2H beta-GaSe, atomically thin sheet, 2 layers | HSE06+D3(BJ) | electron affinity: 3.55 eV; vs expt.: GaSe (phase not stated): electron affinity = 3.35 eV
PbCdSSe (space group P63mc), (10-10) surface plane, 10.7 Å film | DFT-LDA | electron affinity: 4.23 eV
ZrSiO4 (space group I41/amd), (110) surface plane, 9.4 Å film | LAK | electron affinity: 3.41 eV
Hf3Se5S, sheet | GGA-PBEsol | electron affinity: 5.06 eV